DFT results

According to r²SCAN+rVV10, Nb2 Ni1 S5 (#63) has a theoretical density of 4.27 g/cc, an energy relative to the most stable decomposition products of 43 meV per atom, an E_coh per atom of 5.27 eV atom⁻¹ and a total DOS at the Fermi energy of 0.14 per eV per atom. At the r²SCAN+U+rVV10 level, nickel(II) niobate (#15) shows a theoretical density of 4.41 g/cc and an energy relative to the most stable decomposition products of 185 meV per atom. According to r²SCAN+rVV10, TlCu2Te3 (Cc) has a theoretical density of 6.97 g/cc, an energy relative to the most stable decomposition products of 34 meV per atom, an E_coh per atom of 3.14 eV atom⁻¹ and a total DOS at the Fermi energy of 0.41 per eV per atom. At the r²SCAN+rVV10 level, O4 Sb1 Sc1 (#65) shows a theoretical density of 5.42 g/cc, an energy relative to the most stable decomposition products of -78 meV per atom and an E_coh per atom of 5.69 eV atom⁻¹. At the DFT-r2SCAN level, C4 Nb4 Ti1 (#12) shows a theoretical density of 7.12 g/cc, an energy relative to the most stable decomposition products of 0 meV per atom, an E_coh per atom of 7.51 eV atom⁻¹ and a total DOS at the Fermi energy of 0.37 per eV per atom. As measured, MnSb (P63/mmc) has a density of 6.9 g/cm³. According to DFT-r2SCAN, hexagonal manganese monoantimonide has a theoretical density of 6.79 g/cc, an energy relative to the most stable decomposition products of -22 meV per atom, an E_coh per atom of 3.12 eV atom⁻¹ and a total DOS at the Fermi energy of 0.41 per eV per atom. According to DFT-r2SCAN, B2 ZrPd (#221) has a theoretical density of 8.82 g/cc, an energy relative to the most stable decomposition products of 103 meV per atom, an E_coh per atom of 5.47 eV atom⁻¹ and a total DOS at the Fermi energy of 1.08 per eV per atom. According to DFT-r2SCAN, B2 Fe1 Mn1 (#26) has a theoretical density of 6.61 g/cc, an energy relative to the most stable decomposition products of 18 meV per atom, an E_coh per atom of 5.44 eV atom⁻¹ and a total DOS at the Fermi energy of 0.46 per eV per atom. According to DFT-r2SCAN, Ca1 Li3 Mn1 N3 (#148) has a theoretical density of 3.04 g/cc, an energy relative to the most stable decomposition products of -25 meV per atom and an E_coh per atom of 3.86 eV atom⁻¹. At the r²SCAN+rVV10 level, MgCd3Se4 (P-43m) shows a theoretical density of 5.06 g/cc, an energy relative to the most stable decomposition products of 8 meV per atom and an E_coh per atom of 2.98 eV atom⁻¹. At the r²SCAN0 level, Ba3 K1 Mg8 O32 P8 (#2) shows a theoretical density of 2.96 g/cc and an energy relative to the most stable decomposition products of 69 meV per atom. According to DFT-r2SCAN, Ag7 Mg1 Zn4 (#65) has a theoretical density of 8.89 g/cc, an energy relative to the most stable decomposition products of 20 meV per atom, an E_coh per atom of 2.36 eV atom⁻¹ and a total DOS at the Fermi energy of 0.24 per eV per atom.